Simulation summary

compound  symmetry  functional  formation enthalpy [eV/atom]  expt.
V2CH  Pbcn  r²SCAN  -0.51  -
RhPd7Se  Amm2  PBE  -0.03  -
YCF  C2/m  r²SCAN+rVV10  -2.25  -
Cs3NiO2  P42/mnm  PBE  -0.95  -
CoMnFeO4  Imma  r²SCAN+U  -1.69  -
PbSe  R3m  PBE  -0.47  PbSe (clausthalite, Fm-3m): formation enthalpy -100 kJ/mol (298.15 K)
YCuAl3  I4mm  PBE  -0.45  -
monoclinic InGaO3  C2/m  r²SCAN  -1.97  -